Computed values

OH-terminated amorphous Al$_2$O$_3$ (7.2 OH nm⁻²), reaction [C2H5O]* + MoO2Cl2 → Cl* + [C2H5O]MoO2Cl at a full inhibitor layer of ethanol (bound by EtOH + OH* → C2H5O* + H2O; 5.4 per nm²), 1.11 nm² of surface per supercell
functional: rev-vdW-DF2//r²SCAN+rVV10
remark: not checked against measurements; one patch of a glass that a learned potential made; the slab has a lower form
reaction energy from the separated reactants to the adsorbed products: -0.66 eV

non-crystalline Ga$_2$O$_3$, O atom (bonded to 3 Ga; 2.92 Å from the defect) at interstitial H (charge -1; as H on metal; nearest metals Ga at 1.5 Å, Ga at 2.3 Å, Ga at 3.0 Å, Ga at 3.4 Å and Ga at 3.5 Å)
functional: r2SCAN
remark: not checked against measurements; a learned potential made the glass; usually not the lowest form at this charge; includes a lasting rearrangement of the glass; without the cell's charged background, about 0.2 eV higher per unit of positive charge; with the core hole its sign may differ
O 1s XPS binding energy shift (initial-state approximation) referenced to the mean of all O sites in the defect-free film: -0.17 eV
defect-induced initial-state shift in the O 1s binding energy of the same atom: -0.08 eV

product complex of the gas-phase silylation Mo((CH3)3CN)2(N(CH3)2)2 + SiH4 → Mo((CH3)3CN)2(N(CH3)2)(SiH3) + HN(CH3)2, spin-zero state
functional: ωB97M-V//ωB97X-D3(BJ)
remark: not checked against measurements
enthalpy relative to the separated reactants at 298 K: -11.6 kJ/mol

Pd$_2$Al$_3$ intermetallic [P$\bar{3}$m1, trigonal], antisite aluminum on the palladium sublattice
functional: PBEsol + dilute-defect thermodynamics with r²SCAN vibrations
remark: not checked against measurements
lg c$_d$ at thermal equilibrium, 400 °C, stoichiometric material, c$_d$ per lattice site: -4.0
log₁₀ of the thermal-equilibrium defect concentration per lattice site at 400 °C for an 0.2 at.% Al excess: -3.1
log₁₀ of the thermal-equilibrium defect concentration per lattice site at 400 °C for an 0.2 at.% Pd excess: -5.0

cubic Y2O3 [Ia-3], interstitial Ta
functional: HSE06
remark: a lower state may be missing; an unsure finite-size correction; a charge may not be stable; this method missed its lab check on levels
zero-phonon line for hole capture in charge state +4: 2.88 eV
reorganisation energy λ for hole capture by a centre of charge +4: 1.12 eV
average phonon energy for hole capture in charge state +4: 64 meV
lower limit on the Huang–Rhys factor for hole capture by a center of charge +4: 17.6
classical hole capture barrier from the configuration coordinate diagram (initial charge +4): 0.69 eV
peak photon energy emitted if hole capture by the +4 charge state is radiative: 1.76 eV

cobalt(II,III) oxide (Co$_3$O$_4$) [Fd$\bar{3}$m, cubic]
functional: optB88-vdW//rev-vdW-DF2
remark: not checked against measurements; open d shells are described poorly without a U
harmonic formation enthalpy at 298 K relative to solid Co and gaseous O$_2$ at 1 bar: -1.261 eV per atom

a-In–Ga–Zn–O with cation ratio In:Ga:Zn = 1:2:1, O vacancy (charge +1; the missing O was bonded to 2 Ga and 1 Zn; nearest metals Zn at 1.8 Å, Ga at 1.9 Å, Ga at 2.3 Å, Ga at 2.9 Å and Ga at 3.6 Å)
functional: HSE06 on r²SCAN geometries
remark: not checked against measurements; a learned potential made the glass; this form is never the stable one in HSE06
standard deviation σ of the entire In, Ga and H hyperfine pattern in ESR: 80.9 mT
residual In, Ga and H hyperfine-induced ESR width without the dominant nucleus (SD of the full spectrum about its centre): 14.7 mT
fractional spin participation ratio in a supercell of approximately 170 atoms: 0.032

Ne + Sr system (two neutral atoms in free space), lowest state identified, spin-unrestricted SCF
functional: scalar-relativistic MP2
remark: unlike r2SCAN's
2M_S at R = 0.3 Å: 2
2M_S at R = 0.35 Å: 2
2M_S at R = 0.4 Å: 2
2M_S at R = 0.45 Å: 2
2M_S at R = 0.5 Å: 2
2M_S at R = 0.6 Å: 2

gaseous MoCl2Br3, name: tribromodichloromolybdenum
functional: ωB97M-V//ωB97X-D3(BJ)
proportion of Mo 4d character in the vertically ionised molecular orbital: 63 %
proportion of Br 4p character in the vertically ionised molecular orbital: 26 %
proportion of Cl 3p character in the vertically ionised molecular orbital: 10 %
RMS radius of the vertically ionized orbital: 1.7 Å

reaction Ti(CH3CH(CH3)O)(NH2)* → Ti(CH3CH(CH3)OH)(NH)* on N/Ti-terminated TiN(100)
functional: harmonic transition-state theory on r²SCAN+rVV10//rev-vdW-DF2
remark: the same calculation in rev-vdW-DF2 missed its lab check on barriers
base-10 logarithm of the forward reaction rate constant in s⁻¹ at 200 °C: -13.0
base-10 logarithm of the forward reaction rate constant in s⁻¹ at 300 °C: -8.4
base-10 logarithm of the forward reaction rate constant in s⁻¹ at 400 °C: -5.2
base-10 logarithm of the reverse reaction rate constant in s⁻¹ at 300 °C: 8.4

oxygen vacancy (V_O) in the vicinity of the Si$_4$O$_5$N$_2$/Si(001) interface, 4.7 Å into the amorphous Si4O5N2 from interface 1, total charge 0, reaction: among the atoms of Si-Si + H2O, a step that breaks O-H and forms Si-H
functional: r²SCAN+rVV10
remark: one path at one site in one model; may include a change elsewhere in the stack; not checked against measurements
reaction energy, ΔE: -3.29 eV

Rh_n cluster (n = 3) on a clean wurtzite ZnO(10$\bar{1}$0) slab, minimum-energy piled-up or vertical arrangement
functional: r²SCAN+rVV10
minimum Rh-Rh interatomic distance in the cluster: 2.34 Å
d$_{min}$(O_surf): 2.07 Å
cluster charge by Bader (QTAIM) partitioning: 0.19 e
m$_s$ of the cluster (Hirshfeld, net): 3.0 μB
cluster adhesion energy referenced to the unrelaxed gas-phase cluster in its supported shape (positive means bound): 3.77 eV